{"formula": "Ta8AlGaGe2", "sg": "P422", "xc": "PET-OMAD-S (machine-learned potential)", "remark": "without LO-TO splitting", "highest zone-center phonon frequency [cm-1]": 409}
{"formula": "AlCl₆Cs₂Rb", "sg": "No. 225", "xc": "r2SCAN+D3(BJ)", "remark": "without LO-TO splitting", "highest zone-center phonon frequency [cm-1]": 348}
{"formula": "I₂Li₄O", "sg": "No. 139", "xc": "PET-OMAD-S (machine-learned potential)", "remark": "without LO-TO splitting", "highest zone-center phonon frequency [cm-1]": 565}
{"formula": "ordered Fr₃SeI₀.₅Br₀.₅", "sg": "No. 187", "case": "(0001)-plane biaxial strain: +2%, cell clamped out of plane", "xc": "DFT-r2SCAN", "remark": "without LO-TO splitting", "highest zone-center phonon frequency [cm-1]": 136}